formula  symmetry  theory  result
Y₇Pd₂Zn  P4/mbm, tetragonal  r²SCAN  mean Bader charge on yttrium atoms 0.99 e; mean Bader charge on palladium atoms -2.38 e; mean Bader charge on zinc atoms -2.16 e
Rb₂Cu₂ThS₄  C2/m, monoclinic  r²SCAN  mean Bader charge on rubidium atoms 0.81 e; mean Bader charge on copper atoms 0.45 e; mean Bader charge on thorium atoms 2.30 e; mean Bader charge on sulfur atoms -1.21 e
La4CuO7  C2/m  r²SCAN  mean Bader charge on lanthanum atoms 2.10 e; mean Bader charge on copper atoms 0.97 e; mean Bader charge on oxygen atoms -1.34 e
C16H11F3O  P-1  r²SCAN+rVV10  mean Bader charge on carbon atoms 0.15 e; mean Bader charge on hydrogen atoms 0.08 e; mean Bader charge on oxygen atoms -1.19 e; mean Bader charge on fluorine atoms -0.68 e
Sr₃CaI₈  R3̄m, rhombohedral  r²SCAN+rVV10  mean Bader charge on strontium atoms 1.54 e; mean Bader charge on calcium atoms 1.53 e; mean Bader charge on iodine atoms -0.77 e
NbPd₁₅Sn₄  P4/mmm, tetragonal  r²SCAN  mean Bader charge on niobium atoms 1.55 e; mean Bader charge on palladium atoms -0.33 e; mean Bader charge on tin atoms 0.84 e
Ti2PdSn  P4/mmm  r²SCAN  mean Bader charge on titanium atoms 1.07 e; mean Bader charge on palladium atoms -1.43 e; mean Bader charge on tin atoms -0.72 e
SrMn(PO₄)₂  P1̄, triclinic  r²SCAN+U  mean Bader charge on strontium atoms 1.71 e; mean Bader charge on manganese atoms 2.02 e; mean Bader charge on phosphorus atoms 3.85 e; mean Bader charge on oxygen atoms -1.43 e
Ca₃Au  Cmcm, orthorhombic  r²SCAN  mean Bader charge on calcium atoms 1.00 e; mean Bader charge on gold atoms -3.00 e
BaCu₃Zn₂  P6/mmm, hexagonal  r²SCAN  mean Bader charge on barium atoms 1.15 e; mean Bader charge on copper atoms -0.33 e; mean Bader charge on zinc atoms -0.08 e
C₁₂H₁₆N₂O₄  P1̄, triclinic  r²SCAN+rVV10  mean Bader charge on carbon atoms 0.27 e; mean Bader charge on hydrogen atoms 0.07 e; mean Bader charge on oxygen atoms -0.86 e; mean Bader charge on nitrogen atoms -0.50 e
RbMgPuBr₆  P3̄1c, trigonal  r²SCAN+U  mean Bader charge on rubidium atoms 0.88 e; mean Bader charge on magnesium atoms 1.72 e; mean Bader charge on plutonium atoms 1.96 e; mean Bader charge on bromine atoms -0.76 e